Computed values

1. YPt2Al2 (P4/nmm): DFT (PBE) D_calc 9.57 g/cm³, decomposition energy ΔE_d (compound minus competing phases) -7 meV per atom, E_coh per atom 5.54 eV per atom, Fermi-level density of states 0.65 per eV per atom
2. Ni₉WZr₂ (#115): r2SCAN meta-GGA D_calc 9.85 g/cm³, decomposition energy ΔE_d (compound minus competing phases) 97 meV per atom, E_coh per atom 5.32 eV per atom, Fermi-level density of states 0.67 per eV per atom
3. GdLaAsTe (#11): DFT (PBE) D_calc 6.92 g/cm³, decomposition energy ΔE_d (compound minus competing phases) -27 meV per atom, E_coh per atom 4.92 eV per atom, Fermi-level density of states 0.63 per eV per atom
4. SnSrBaS₄ (#40): r2SCAN+rVV10 D_calc 3.89 g/cm³, decomposition energy ΔE_d (compound minus competing phases) 27 meV per atom, E_coh per atom 4.51 eV per atom
5. Al₃CdLa₂ (#191): r2SCAN meta-GGA D_calc 5.13 g/cm³, decomposition energy ΔE_d (compound minus competing phases) 46 meV per atom, E_coh per atom 3.75 eV per atom, Fermi-level density of states 0.61 per eV per atom
6. Ru₃SrB₂ (#191), nonmagnetic calculation: r2SCAN meta-GGA D_calc 8.42 g/cm³, E_coh per atom 5.70 eV per atom, Fermi-level density of states 0.91 per eV per atom
7. Ba₂AgIO₆ (#225): DFT (PBE) D_calc 6.44 g/cm³, decomposition energy ΔE_d (compound minus competing phases) 16 meV per atom, E_coh per atom 4.07 eV per atom
8. SrSO₄·H₂O (#15): r2SCAN+rVV10 D_calc 2.70 g/cm³, decomposition energy ΔE_d (compound minus competing phases) 85 meV per atom, E_coh per atom 4.59 eV per atom
9. PbLi₂O₂ (#31): r2SCAN meta-GGA D_calc 6.08 g/cm³, decomposition energy ΔE_d (compound minus competing phases) 43 meV per atom, E_coh per atom 3.98 eV per atom
10. Li2IrSb (F-43m): r2SCAN meta-GGA D_calc 9.06 g/cm³, decomposition energy ΔE_d (compound minus competing phases) 72 meV per atom, E_coh per atom 3.69 eV per atom, Fermi-level density of states 0.43 per eV per atom
11. Cu₂RuH₆ (#225): r2SCAN meta-GGA D_calc 6.34 g/cm³, decomposition energy ΔE_d (compound minus competing phases) 358 meV per atom, E_coh per atom 2.76 eV per atom, Fermi-level density of states 0.42 per eV per atom
12. ZnNa₂Si (#63): DFT (PBE) D_calc 2.51 g/cm³, decomposition energy ΔE_d (compound minus competing phases) -27 meV per atom, E_coh per atom 2.01 eV per atom, Fermi-level density of states 0.07 per eV per atom